First-principles data

compound, space group, case, theory, remark, substitution energy [eV]
CoGa2O4, I41/amd, "Al substituting for Co, 1 in 4", PBE, -, -3.59
GaAlP2, R3m, "germanium incorporated on the aluminum sublattice, 1/7 substitution", r2SCAN, -, 1.48
WMo3S8, Imm2, "iron incorporated on the molybdenum sublattice (site 1 of 2), 1/6 substitution", r²SCAN+rVV10, doubtful: it includes the strain energy of another functional's geometry, 3.28
TiHfCN, R3m, "sodium incorporated on the hafnium sublattice, 1/7 substitution", PBE, doubtful, 4.04
Mg3ZnO4, C2/m, "copper incorporated on the zinc sublattice, 1/4 substitution", PBEsol, -, 2.22
HfSn3O8, C222, "antimony incorporated on the tin sublattice (site 2 of 2), 1/12 substitution", r2SCAN, doubtful: two programs disagree under PBEsol, 2.11
zinc-blende ZnTe, -, "chlorine incorporated on the tellurium sublattice, 1/16 substitution", MACE-MPA-0 (machine-learned potential), -, -0.33
TiSn3S7Se, Cm, "aluminum incorporated on the tin sublattice (next to 6 S), 1/6 substitution", PBEsol, -, -0.91
NiAs-type SnCu, P63/mmc, "Zn substituting for Cu, 1 in 16", PBE, doubtful: it includes the strain energy of another functional's geometry, 0.24
Sc2Al, P6_3/mmc, "silicon incorporated on the aluminum sublattice, 1/12 substitution", MACE-MPA-0 (machine-learned potential), -, -0.55
HfZrN2, P-1, "W substituting for Zr, 1 in 8", PET-OMat-S (machine-learned potential), -, 3.62
VTaNbC3, P3m1, "Hf substituting for Nb, 1 in 4", revTPSS, doubtful: it includes the strain energy of another functional's geometry, -0.93